Compound	Symmetry	System	Functional	Remark	Substitution energy [eV]
Cu2ZnSnS4	I-42m	Ag substituting for Cu, 1 in 10	PET-MAD-S 1.6 (machine-learned potential)	-	0.5
InClBr2	P1	Se_Cl (site 2 of 2), 1-in-8 replacement	r2SCAN+D4	doubtful: it includes the strain energy of another functional's geometry	2.4
AgAu5	P-6m2	Zn_Ag, 1-in-4 replacement	DFT-PBEsol	doubtful	-0.4
SnHf2Pb3O9	P3m1	Au_Pb (site 3 of 3), 1-in-9 replacement	DFT-HSE06	-	4.4
Cu3CoY4	Pmm2	Mn_Co, 1-in-4 replacement	PET-OMat-S (machine-learned potential)	-	0.8
MoTa4Se10	Cm	Sb_Ta (site 3 of 4), 1-in-12 replacement	DFT-r2SCAN	doubtful: it includes the strain energy of another functional's geometry	3.8
CrCdRbCl6	P312	Ti_Cr, 1-in-6 replacement	DFT-HSE06	-	-1.9
BiSb5Se2Te7	P3m1	As_Se (3-fold site), 1-in-6 replacement	r2SCAN+D3(BJ)	doubtful	0.9
HfGe5N8	R-3m	O_N (next to 4 Ge), 1-in-16 replacement	MACE-MPA-0+D3(BJ) (machine-learned potential)	-	-2.2
TlSe-type GaInTe2	-	Sn_In, 1-in-8 replacement	DFT-PBEsol	doubtful: the cell's symmetry or starting geometry may have kept it from a lower structure	0.4
Nb3S4	P6_3/m	Sb_Nb, 1-in-12 replacement	PET-MAD-S 1.6 (machine-learned potential)	-	4.4
Al4C2SSe	I-4	Sb_Se, 1-in-8 replacement	DFT-PBEsol	-	3.5
Hg4Zn3Se2Te5	Cm	Ga substituting for Hg (site 3 of 4), 1 in 12	SG4	doubtful: it includes the strain energy of another functional's geometry	-0.1
Pd2Te3	R-3c	I_Te, 1-in-18 replacement	optB88-vdW	doubtful: it includes the strain energy of another functional's geometry	-0.2
GaIn9Mg2	P4/mmm	Cd_Mg, 1-in-4 replacement	r2SCAN+rVV10	-	0.4
AlGdO3 perovskite	Pnma	Zn_Al, 1-in-8 replacement	DFT-r2SCAN	-	6.6